First-principles data

When SiC [F-43m] (in compression along [110], other stresses relaxed) is calculated with RPBE (remark: past the first instability in r2SCAN), the true compressive stress at 14% compression is 88.1 GPa, the true compressive stress at 16% compression is 103.3 GPa, the true compressive stress at 18% compression is 114.3 GPa, the true compressive stress at 19% compression is 118.7 GPa, the true compressive stress at 20% compression is 120.3 GPa and the true compressive stress at 22% compression is 118.7 GPa. We ran PBEsol on hexagonal zinc oxide (ZnO) [P6₃mc, No. 186] (B4 structure, compression ∥ [21̄1̄0], uniaxial stress state) (remark: past the first instability in r2SCAN) and found that its true compressive stress at 26% compression is 67.6 GPa, its true compressive stress at 28% compression is 82.4 GPa and its true compressive stress at 30% compression is 99.8 GPa.